DFT results

[HSE06] Ir3Rh3Ti2 intermetallic in Pmmm, #47: calculated band gap = 0.0 eV
[HSE06] Pt5NiCu4 intermetallic in P4/mmm, #123, (110) slab, 5.8 Å thin film: calculated band gap = 0.0 eV